DFT results

compound & space group & system & functional & result \\
\hline
Na3TlSe & I4/mmm & - & r2SCAN+rVV10 & least plasma energy over polarisations 0.02 eV; share of sunlight that a flat surface absorbs 40 %; plasmonic quality −ε1/ε2 at 633 nm 0.01; reflectance at 633 nm 70 % \\
GaPdLi₃ & R3m & wavelength: 633, thickness: 10 & PBEsol, from the optical spectrum & plasma energy of the free electrons 5.64 eV \\
AlHfRu₂ & Fm3̄m & - & DFT-r2SCAN & theoretical band gap 0.00 eV \\
TaInSe₂ & P6̄m2 & - & r2SCAN+rVV10 & volume 23.4 Å³/atom \\